First-principles data

Crystal; Theory; Remark; Valence offset (film less substrate) [eV]; Conduction offset (film less substrate) [eV]
film of GaSe(0001) [P6₃/mmc] on tetragonal CuAlS₂(101); r²SCAN+rVV10 with HSE06 band edges; -; 0.804; -0.538
film of tetragonal PtS(100) on cubic Ge(111); r²SCAN+rVV10 with HSE06 band edges; -; -0.695; 0.200
film of cubic PrN(100) on hexagonal MoTe₂(0001); r²SCAN+rVV10 with HSE06 band edges; 4f levels left out; 0.818; 0.0270
F-43m CdTe(110) on F-43m GaP(110); r²SCAN+rVV10 with HSE06 band edges; -; -0.247; -1.17